Computed values

- C₁₀H₁₀Cl₂O₃ in No. 4: r2SCAN+rVV10 average QTAIM charge of C 0.22 e, average QTAIM charge of H 0.18 e, average QTAIM charge of O -1.18 e, average QTAIM charge of Cl -0.23 e
- Ag₂FeScO₄ in No. 164: r2SCAN+U average QTAIM charge of Ag 0.53 e, average QTAIM charge of Fe 1.92 e, average QTAIM charge of Sc 2.07 e, average QTAIM charge of O -1.26 e
- K₂SrCdF₆ in No. 14: r2SCAN meta-GGA average QTAIM charge of K 0.89 e, average QTAIM charge of Sr 1.70 e, average QTAIM charge of Cd 1.49 e, average QTAIM charge of F -0.83 e
- Bi₂Ti₃(PO₄)₆ in No. 146: r2SCAN meta-GGA average QTAIM charge of Bi 2.11 e, average QTAIM charge of Ti 2.44 e, average QTAIM charge of P 3.89 e, average QTAIM charge of O -1.45 e
- Y₃NiRu in No. 59: r2SCAN meta-GGA average QTAIM charge of Y 1.36 e, average QTAIM charge of Ni -1.73 e, average QTAIM charge of Ru -2.34 e
- spinel Y₂MgSe₄: r2SCAN+rVV10 average QTAIM charge of Y 1.98 e, average QTAIM charge of Mg 1.66 e, average QTAIM charge of Se -1.41 e
- AgCuSn2Te4 in Fmm2: r2SCAN+rVV10 average QTAIM charge of Ag 0.18 e, average QTAIM charge of Cu 0.24 e, average QTAIM charge of Sn 0.68 e, average QTAIM charge of Te -0.45 e
- Zr₂Ir₃Ga₉ in No. 63: r2SCAN meta-GGA average QTAIM charge of Zr 1.52 e, average QTAIM charge of Ir -1.57 e, average QTAIM charge of Ga 0.19 e
- HfAu₂Zn in No. 123: r2SCAN meta-GGA average QTAIM charge of Hf 1.62 e, average QTAIM charge of Au -1.07 e, average QTAIM charge of Zn 0.52 e
- CuAl₅Po₈ in No. 5: r2SCAN+rVV10 average QTAIM charge of Cu 0.12 e, average QTAIM charge of Al 1.72 e, average QTAIM charge of Po -1.09 e
- YPdAs in P-62m: r2SCAN meta-GGA average QTAIM charge of Y 1.74 e, average QTAIM charge of Pd -0.60 e, average QTAIM charge of As -1.14 e
- KNaCrO₄ in No. 156: r2SCAN meta-GGA average QTAIM charge of K 0.88 e, average QTAIM charge of Na 0.90 e, average QTAIM charge of Cr 2.17 e, average QTAIM charge of O -0.99 e
- Ba₂Sr₅Ca₆ in No. 55: r2SCAN meta-GGA average QTAIM charge of Ba 0.79 e, average QTAIM charge of Sr 0.46 e, average QTAIM charge of Ca -0.64 e
- NaCaBeSi₂O₆F in No. 19: r2SCAN meta-GGA average QTAIM charge of Na 0.90 e, average QTAIM charge of Ca 1.66 e, average QTAIM charge of Be 1.77 e, average QTAIM charge of Si 3.32 e, average QTAIM charge of O -1.68 e, average QTAIM charge of F -0.91 e
- Ti₃In₅ in No. 11: r2SCAN meta-GGA average QTAIM charge of Ti 0.93 e, average QTAIM charge of In -0.56 e
- SrPt2Ga4 in Pnma: r2SCAN meta-GGA average QTAIM charge of Sr 1.33 e, average QTAIM charge of Pt -1.40 e, average QTAIM charge of Ga 0.37 e
- LaCo₂PN in No. 63: r2SCAN meta-GGA average QTAIM charge of La 1.72 e, average QTAIM charge of Co 0.35 e, average QTAIM charge of P -0.89 e, average QTAIM charge of N -1.52 e
- Ag2CoF6 in P21/c: r2SCAN+U average QTAIM charge of Ag 1.08 e, average QTAIM charge of Co 1.96 e, average QTAIM charge of F -0.69 e
- Na₂Cd₃(P₂O₇)₂ in No. 2: r2SCAN meta-GGA average QTAIM charge of Na 0.90 e, average QTAIM charge of Cd 1.45 e, average QTAIM charge of P 3.87 e, average QTAIM charge of O -1.54 e
- BaMg₂NiIn in No. 123: r2SCAN meta-GGA average QTAIM charge of Ba 0.96 e, average QTAIM charge of Mg 1.16 e, average QTAIM charge of Ni -2.71 e, average QTAIM charge of In -0.57 e
- LaAgZn2 in Fm-3m: r2SCAN meta-GGA average QTAIM charge of La 1.27 e, average QTAIM charge of Ag -0.58 e, average QTAIM charge of Zn -0.35 e
- LiTl₃Zr₃S₈ in No. 166: r2SCAN meta-GGA average QTAIM charge of Li 0.90 e, average QTAIM charge of Tl 0.66 e, average QTAIM charge of Zr 2.19 e, average QTAIM charge of S -1.18 e
- SrZnCo2F8 in P2/m: r2SCAN+U average QTAIM charge of Sr 1.72 e, average QTAIM charge of Zn 1.53 e, average QTAIM charge of Co 1.55 e, average QTAIM charge of F -0.79 e
- La12Ni5Sn in Immm: r2SCAN meta-GGA average QTAIM charge of La 0.79 e, average QTAIM charge of Ni -1.51 e, average QTAIM charge of Sn -1.95 e